Computed values

Within r2SCAN linear response, orthorhombic CoRuO₄ (Cmmm, no. 65) is found to have a Curie-Weiss temperature from linear response of -59 K. Within PBE linear response, rhombohedral KLaRu₂O₆ (R32, no. 155) (transition: Curie) is found to have a Curie-Weiss temperature from linear response of 257 K, a linear-response magnon bandwidth W of 217 meV and a Dsw (linear response) of 134 meV Å².